hydrogen-terminated germanium (111) with one hydrogen atom on every surface atom, band of the Ge-H stretch of GeH bonded to three Ge (4 modes per cell) at the reacting site after the step Ge-H* + Hf(NMe2)4 → Ge-Hf(NMe2)3* + HNMe2, cell area 1.2 nm² by rev-vdW-DF2 (remark: the product may have lower forms) => mean length of the stretching bonds 1.565 Å
a-Si3N4 with 4.3 NH2 sites/nm² and 4.3 NH sites/nm², band of the symmetric N-H stretch of hydrogen-bonded NH2 bonded to Si (one mode per cell) at the reacting site after the step N-H* + HfCl4 → N-HfCl3* + HCl, cell area 1.2 nm² by GGA-PBEsol (remark: one small patch, and a learned potential made the glass; the product may have lower forms) => mean length of the stretching bonds 1.025 Å
clean, 2×1-reconstructed (001) face of silicon, band of the Si-H stretch of SiH bonded to Ge and two Si (one mode per cell) at the reacting site after the step Ge2H6(g) → Ge2H5* + H* (at the two atoms of one dimer (bare Si and bare Ge)), cell area 2.4 nm² by GGA-PBEsol (remark: the product may have lower forms) => mean length of the stretching bonds 1.508 Å
a-InGaZnO4 surface at a coverage of 6.9 OH/nm², band of the symmetric Sn-C stretch of CH3 bonded to Sn (one mode per cell) at the reacting site after the step O-SnMe3* + H2O → O-SnMe2(OH)* + CH4 (earlier: SnMe4 binds at O-H and loses Me as CH4), cell area 1.2 nm² by GGA-PBEsol (remark: one small patch, and a learned potential made the glass; another conformer than in r2SCAN+rVV10; the product may have lower forms) => mean length of the stretching bonds 2.125 Å
SiO2(101) (α-cristobalite, 4.9 single silanols/nm²), band of the Si-O stretch of OH bonded to Ru and Si (one mode per cell) at the reacting site after the step O-Ru(C5H5)(CO)2* + H2O → O-Ru(OH)(CO)2* + CpH (earlier: RuCpEt(CO)2 binds at O-H and loses Et as C2H6), cell area 1.6 nm² by r2SCAN+rVV10 (remark: the product may have lower forms) => mean length of the stretching bonds 1.675 Å, Cartesian force constant between the bond's two atoms (along the bond) 18.6 eV/Å²
uncovered (111) face of rhodium, band of the antisymmetric Ti-Cl stretch of Cl bonded to Rh and Ti (one mode per cell) at the reacting site after the step TiCl4 → TiCl3* + Cl*, cell area 1.0 nm² by GGA-PBEsol (remark: the product may have lower forms) => mean length of the stretching bonds 2.301 Å
uncovered (110) face of molybdenum, band of the C-H stretch of CH3 bonded to three Mo (the lower in wavenumber of 2 such; one mode per cell) at the reacting site after the step Pt(MeCp)Me3 → Pt(MeCp)Me2* + Me*, cell area 1.1 nm² by rev-vdW-DF2 (remark: other bonds also changed, which the equation doesn't show; the product may have lower forms) => mean length of the stretching bonds 1.138 Å
Ru(0001) + 1/4 ML O (hcp hollows, 2×2), band of the antisymmetric Ti-O stretch of O bonded to three Ru and Ti (mixed with the Ru-O stretch of O bonded to three Ru and Ti; one mode per cell) at the reacting site after the step TiCl4 → TiCl3* + Cl*, cell area 1.0 nm² by GGA-PBEsol (remark: the product may have lower forms) => mean length of the stretching bonds 1.883 Å
uncovered (111) face of iridium, band of the symmetric Ir-C stretch of CH2 bonded to two Ir (one mode per cell) at the reacting site after the step Me* → CH2* + H* (earlier: Me is adsorbed alone), cell area 1.0 nm² by r2SCAN+rVV10 (remark: other bonds also changed, which the equation doesn't show; the product may have lower forms) => mean length of the stretching bonds 2.069 Å, Cartesian force constant between the bond's two atoms (along the bond) 8.5 eV/Å²
TiN(111) with a full next-N-site layer of O, one in three of them bearing H, band of the antisymmetric Ti-O stretch of OH bonded to three Ti (8 modes per cell), cell area 0.9 nm² by GGA-PBEsol (remark: an idealized termination) => mean length of the stretching bonds 2.129 Å
OH/H-terminated AlN(10-10) (one OH on each surface Al, one H on each surface N), band of the Al-O stretch of OH bonded to Al (2 modes per cell) at the reacting site after the step O-H* + MoO2Cl2 → O-MoO2Cl* + HCl, cell area 0.9 nm² by rev-vdW-DF2 (remark: the product may have lower forms) => mean length of the stretching bonds 1.746 Å
hydroxylated hexagonal La2O3(0001) with 10.0 × 10¹⁴ OH per cm², band of the O-H stretch of weakly hydrogen-bonded OH bonded to Hf and two La (one mode per cell) at the reacting site after the step O-HfCl3* + H2O → O-HfCl2(OH)* + HCl (earlier: HfCl4 binds at O-H and loses Cl as HCl), cell area 1.2 nm² by GGA-PBEsol (remark: one of several forms of this termination; the product may have lower forms) => mean length of the stretching bonds 0.980 Å